Calculated properties

optB88-vdW run on LiAuH2 (space group R-3m) finished: enthalpy of formation = -0.33 eV/atom
MS1 run on orthorhombic RbC (space group Immm, orthorhombic) finished: computed VBM–CBM gap = 3.79 eV
HSEsol run on tetragonal Ta3W2Ru (space group P4/mmm, tetragonal) (remark: without LO-TO splitting) finished: ω_max(Γ) = 232 cm^-1
RS-DDH run on monoclinic Tl2HSBr (space group P2_1/m, monoclinic), uniaxial ε_[100] = +2%, ε_⊥ = 0 finished: computed smallest direct gap = 2.814 eV
PET-OMAD-S (machine-learned potential) run on orthorhombic Ta3AlC (space group Cmcm, orthorhombic) finished: Hill shear modulus = 96.54 GPa, Hill-averaged Young's modulus = 248.3 GPa, Voigt-Reuss-Hill Poisson ratio ν_VRH = 0.286, polycrystalline longitudinal sound velocity = 4.936 km s⁻¹, transverse elastic wave velocity in the polycrystal = 2.704 km s⁻¹, Debye temperature Θ_D from the average sound velocity = 366.9 K
rev-vdW-DF2 run on monoclinic ZrSn2S2Se4 (space group C2/m, monoclinic) finished: Hill shear modulus = 16.68 GPa, Hill-averaged Young's modulus = 42.55 GPa, Voigt-Reuss-Hill Poisson ratio ν_VRH = 0.276
DFT (r2SCAN) run on orthorhombic Re2FeSn3 (space group Cmmm, orthorhombic) (remark: doubtful; without LO-TO splitting) finished: ω_max(Γ) = 253 cm^-1
BLYP run on Li2MgCl4 (space group Cmmm) (remark: doubtful: it includes the strain energy of another functional's geometry) finished: enthalpy of formation = -1.94 eV/atom
hybrid DFT (HSE06) run on rhombohedral Cr3N2 (space group R-3m, rhombohedral), constrained to the Mo3N2 lattice finished: density of states within about 0.2 eV of the Fermi energy = 0.568 states/eV per atom
PET-MAD-S 1.6 (machine-learned potential) run on tetragonal Hg2SnGeAs4 (space group I-42m, tetragonal) finished: volume per atom = 27.0 A^3/atom
TASK run on NiWO4 (space group P2/c), +2% biaxial strain in the (001) plane, other dimensions held (remark: not the ground state) finished: magnetic moment per atom = 0.33 μB/atom
hybrid DFT (HSE06) run on cubic barium hexafluorostannate (space group Fm-3m, cubic), -0.8% (001) biaxial strain finished: softest optical mode frequency at q = 0 (negative if unstable) = -33.94 cm^-1
DFT (LDA) run on trigonal Ti4STe7 (space group P3m1, trigonal), constrained to the Mo4STe7 lattice finished: density of states within about 0.4 eV of the Fermi energy = 0.844 states/eV per atom
hybrid DFT (HSE06) run on monoclinic K3Bi3TeS2Se3 (space group Cm, monoclinic) (remark: doubtful: it includes the strain energy of another functional's geometry) finished: alloy formation enthalpy from the R3m parent compounds KBiSSe and KBiTeSe = 16.01 meV per atom
DFT (LDA) run on rhombohedral SnSiC3 (space group R-3m, rhombohedral) finished: density of states within about 0.2 eV of the Fermi energy = 0.114 states/eV per atom
DFT-PBEsol run on rhombohedral GaAlN2 (space group R3m, rhombohedral), +2% (10-10) biaxial strain finished: volume per atom = 11.2 A^3/atom
hybrid DFT (HSE06) run on orthorhombic CsLi2F3 (space group Immm, orthorhombic) finished: computed VBM–CBM gap = 9.25 eV
TPSS run on monoclinic Y6Ge3Se2S (space group C2/m, monoclinic) (remark: doubtful: it includes the strain energy of another functional's geometry) finished: enthalpy of formation = -1.53 eV/atom
SevenNet-0 (machine-learned potential) run on Ag4CuIn (space group P3m1) finished: Hill shear modulus = 16.44 GPa, Hill-averaged Young's modulus = 46.20 GPa, elastic constant C11 = 98.22 GPa, elastic constant C12 = 74.41 GPa, elastic constant C13 = 66.22 GPa, elastic constant C33 = 123.7 GPa
DFT (r2SCAN) run on trigonal Fe5Sn (space group P-3m1, trigonal) (remark: without LO-TO splitting) finished: ω_max(Γ) = 302 cm^-1
AFQMC run on hexagonal NaBeSb (space group P6_3/mmc, hexagonal) finished: energy of cohesion = 2.794 eV/atom
PET-OMAD-S (machine-learned potential) run on monoclinic Rb3NaI8 (space group Cm, monoclinic) finished: volume per atom = 46.7 A^3/atom
hybrid DFT (HSE06) run on tetragonal Tl2SBr5Cl (space group I4mm, tetragonal) finished: computed VBM–CBM gap = 2.31 eV
SCAN+rVV10 run on rhombohedral LiBiS2 (space group R-3m, rhombohedral) finished: volume per atom = 27.6 A^3/atom
WC run on tetragonal Sc2InAlC (space group P4/mmm, tetragonal) finished: density of states within about 0.2 eV of the Fermi energy = 0.192 states/eV per atom
DFT (LDA) run on Nb2WTiC4 (space group P3m1) finished: volume per atom = 10.7 A^3/atom
HISS run on rhombohedral CsNaBr2 (space group R-3m, rhombohedral), pressurized to 3 GPa finished: computed smallest direct gap = 5.886 eV
mBEEF run on SrMgAg5 (space group I-4m2), +0.75% uniaxial strain along [001] finished: density of states within about 0.2 eV of the Fermi energy = 0.367 states/eV per atom
DFT-PBEsol run on CaAl2SnO6 (space group R3) finished: softest optical mode frequency at q = 0 (negative if unstable) = 177.8 cm^-1, average ε_∞ = 3.993, n_avg (long-wavelength limit, mean over directions) = 1.998, refractive index difference n_e − n_o = -0.073
DFT-PBEsol run on tetragonal mercury(II) cyanamide (space group I-42d, tetragonal) finished: Hill shear modulus = 9.54 GPa, Hill-averaged Young's modulus = 25.71 GPa, elastic constant C11 = 23.25 GPa, elastic constant C12 = 16.35 GPa, elastic constant C13 = 22.01 GPa
DFT-PBEsol run on Ca2O2BrCl2 (space group C2/m) finished: compression modulus = 35 GPa
rVV10 run on BeInAlTe2Se2 (space group C2) (remark: doubtful: it includes the strain energy of another functional's geometry) finished: alloy formation enthalpy from the I-4 parent compounds BeInAlSe4 and BeInAlTe4 = 12.96 meV per atom